Simulation summary

rev-vdW-DF2 gives solid Zr(iPr-amd)2Cl2 (molecular crystal, space group P21/c, 8 formula units per primitive cell) (remark: this method missed its lab check on differences between like compounds; this functional's sublimation energies depend on the pseudopotentials) a sublimation energy at 0 K without ZPE of 139.7 kJ/mol, a heat of sublimation at 298 K (approximated as static energy − 2RT) of 134.7 kJ/mol, an energy cost of breaking up the lattice into free molecules without geometry relaxation of 154.1 kJ/mol and an intramolecular energy change on going from the crystal conformation to the relaxed gas-phase conformation of -14.4 kJ/mol. RPBE at r²SCAN's lattice predicts that a hydrogen–vacancy defect pair (H_i–V_Hf) in o-hafnium dioxide [No. 29] (charge -1, C1 symmetry, local vibrational mode: the highest of 3, mainly a stretch of O-H) has a harmonic frequency of 3375 cm⁻¹. ωB97X-D3(BJ) predicts that an intermediate of the gas-phase protolysis Ta(OH)2I3 + H2O → Ta(OH)3I2 + HI (singlet, whose only reacting bonds are the old H-O and the new Ta-O) has a molar entropy at 298 K and 1 bar referenced to the isolated reactants of -136.3 J/(mol K) and a Hirshfeld group charge Q of the atoms originating from the first reactant of -0.12 e. r2SCAN predicts that the fcc Rh(111) / about 10 Å of melt-quenched Ti2ON / fcc Rh(111) junction (the lowest in energy of 3 small samples, listed from the bottom up, close-packed rows parallel, the two leads aligned) (remark: a learned potential made the glass) has an average Bader charge per Ti atom in the interlayer of 1.77 e, an average Bader charge per N atom in the interlayer of -1.66 e and an average Bader charge per O atom in the interlayer of -1.34 e. rev-vdW-DF2 gives the band of the antisymmetric Hf-N stretch of N bonded to two C and Hf (mixed with the rock of CH3 bonded to N; symmetric N-C stretch of CH3 bonded to N; one mode per cell) at the reacting site after the step La-O-H* + Hf(NMe2)4 → La-O-Hf(NMe2)3* + HNMe2 (earlier: LaCp3 binds at O-H and loses Cp as CpH, then H2O replaces the grafted group's Cp with OH, releasing CpH (twice)) on α-cristobalite SiO2(101) surface with 4.9 single silanol groups per nm² (1.6 nm² cell) (remark: not checked against measurements; other bonds also changed, which the equation doesn't show; the product may have lower forms) an integrated IR absorption intensity per cell, polarised along the surface normal of 0.0 km/mol. LDA predicts that a bilayer of GaSe-type GaInS2 (S-Ga-In-S from the bottom) on HfSe2 sliding from AbC AccA to AbC BaaB stacking (sites lettered from the bottom, anions in capitals, strained to a common lattice) (remark: not checked against measurements) has a lattice parameter a of 3.667 Å, a change in the vacuum-to-vacuum electric potential difference, top minus bottom of -108.6 mV, a 2D switchable OOP polarization (half the absolute change in dipole moment per area) of 0.481 pC/m, an energy barrier to sliding out of AbC AccA stacking of 24.34 meV per unit cell, a sliding barrier normalized by interface area, starting from AbC AccA stacking of 2.090 meV/Å^2 and a ΔE_slide out of AbC BaaB stacking of 6.86 meV per unit cell. PBEsol ΔSCF on r²SCAN+rVV10 geometries gives a Si atom (in C6H16NSi; bonded to 2 H and N, and to F of the surface) of reacted SiH3(NiPr2) (split into C6H16FNSi (with F from the slab, with no bond to the surface) and H (on Si)) on Si(100)-(2×1) with the dangling bond of every dimer atom saturated by one F (coverage 0.85 per nm²) (remark: its lab check passed, but had no case like this; other products may be lower) an E_B(Si 2p3/2) (adsorbate-free surface E_vac = 0, calibrated to one experimental line) of 106.95 eV and a Si 2p3/2 BE shift from the substrate signal of 1.31 eV. r2SCAN predicts that Zr replacing Si near the interface of (100)-oriented orthorhombic Hf0.5Zr0.5O2 on amorphous SiO2 (5.9 Å into the amorphous SiO2 from interface 1, at a site bonded to 4 O, Fermi level at the VBM of orthorhombic Hf0.5Zr0.5O2, against hcp Zr and Si) (remark: one site in one model; not checked against measurements) has a defect formation energy in charge state 0 of -1.50 eV.